Computed values

HSE06 hybrid DFT run on an N vacancy with added 2 F near the interface of Si3N4 on the polar faces of GaN, 1.4 Å into the GaN from interface 1, the Ga face, (0001), of GaN against Si3N4 (remark: one site in one model; a lower state of another sort isn't counted; the defect moves or rebonds away from this site; not checked against measurements) finished: binding energy (positive if bound) relative to 2 separate atoms of interstitial F 4.9 Å into the GaN (Fermi level at the CBM of GaN) = 4.95 eV